First-principles data

| formula | space group | functional | density of electronic states g(E) within roughly 0.4 eV on either side of the Fermi level [states/eV per atom] |
|---|---|---|---|
| tetragonal Sr2Ir3CuGa4 | P-4m2, no. 115 | OFR2 | 0.453 |
| tetragonal Hf4CuP | P4/mcc, no. 124 | r2SCAN | 0.767 |